{"compound": "first intermediate in the aqueous cleavage of the Y-O bond of Y(OH)2(H2O)-OSi(OH)3 (a cluster model of a silicate of Y) by H3PO4", "system": "3 further explicit waters, etchant at 1 mol/L, a path on which the metal first binds the new group; at this point: with the bond whole and a new group other than water on the metal", "method": "B3LYP-D4/C-PCM", "Y-O distance (bond to the leaving group) [Å]": 2.164}
{"compound": "the first intermediate in the aqueous cleavage of the Y-O bond of YCl2(H2O)-OY(OH)2(H2O) (a cluster model of Y2O3) by H3PO4", "system": "3 further explicit waters, etchant at 1 mol/L, a path on which the metal first binds the new group; at this point: with the bond whole and a new group other than water on the metal", "method": "B3LYP-D4/C-PCM", "Y-O distance (bond to the leaving group) [Å]": 2.276}